Calculated properties

| Compound | Symmetry | System | Functional | Result |
|---|---|---|---|---|
| InPt6W | P4/mmm | neutral point defect W(In), 32-atom simulation cell | MS1 | density of states within about 0.4 eV of the Fermi level 0.813 states/eV per atom |
| Ta2Si | I4/mcm | Pb substituting for Si, 1 in 8 | HSE06 hybrid DFT | density of states within about 0.4 eV of the Fermi level 0.447 states/eV per atom |
| W4NbCN4 | P3m1 | - | DFT-LDA | density of states within about 0.4 eV of the Fermi level 0.384 states/eV per atom |
| SnPtBaGe2 | I4mm | point defect Ag(Pt), 1/5 substitution | DFT-LDA | density of states within about 0.4 eV of the Fermi level 0.364 states/eV per atom |
| Au4GeSb3 | Pm-3m | - | HISS | density of states within about 0.4 eV of the Fermi level 0.361 states/eV per atom |
| AlCu2Pt | P4/mmm | neutral point defect Cu(Pt), 32-atom simulation cell | rMS-RPBEl | density of states within about 0.4 eV of the Fermi level 0.364 states/eV per atom |
| Li3BaTa4O12 | Im-3 | neutral O vacancy, 40-atom cell | r2SCAN meta-GGA | density of states within about 0.4 eV of the Fermi level 0.164 states/eV per atom |
| AlNi2Nb | P4/mmm | point defect Au(Ni), x_Au = 5% | HSE06 hybrid DFT | density of states within about 0.4 eV of the Fermi level 0.494 states/eV per atom |
| Mo2VSe6 | Cm | neutral Se vacancy (site 5 of 6), 27-atom cell | r2SCAN+rVV10 | density of states within about 0.4 eV of the Fermi level 0.271 states/eV per atom; spin polarisation near the Fermi level -9.33 %; net spin moment of the cell 0.899 μB; largest spin moment on one atom 0.547 μB |
| AgAu2Pd4 | P1 | neutral point defect H(i), 28-atom simulation cell | r2SCAN meta-GGA | density of states within about 0.4 eV of the Fermi level 0.850 states/eV per atom |
| Cu4Co3 | R-3m | point defect Ni(Co) (site 2 of 2), x_Ni = 16.7% | r2SCAN meta-GGA | density of states within about 0.4 eV of the Fermi level 0.599 states/eV per atom; spin polarisation near the Fermi level -50.71 %; net spin moment of the cell 9.311 μB; largest spin moment on one atom 1.911 μB |
| CrCeS3 | Pnma | - | rVV10 | density of states within about 0.4 eV of the Fermi level 1.163 states/eV per atom; spin polarisation near the Fermi level 60.72 %; largest spin moment on one atom 2.474 μB |
| Co4Ni3Ag | P2/m | neutral Co vacancy (next to 4 Ag, 6 Co and 2 Ni), 32-atom cell | r2SCAN meta-GGA | density of states within about 0.4 eV of the Fermi level 0.869 states/eV per atom; spin polarisation near the Fermi level -67.76 %; net spin moment of the cell 36.84 μB; largest spin moment on one atom 2.043 μB |
| RuTa15 | Pm-3m | neutral point defect V(Ta) (site 1 of 4), 32-atom simulation cell | r2SCAN meta-GGA | density of states within about 0.4 eV of the Fermi level 1.051 states/eV per atom |
| B2 VRu | Pm-3m | - | r2SCAN meta-GGA | density of states within about 0.4 eV of the Fermi level 1.576 states/eV per atom |
| Ru2Al3 | I4/mmm | Li substituting for Ru, 25% Li | DFT (PBEsol) | density of states within about 0.4 eV of the Fermi level 0.358 states/eV per atom |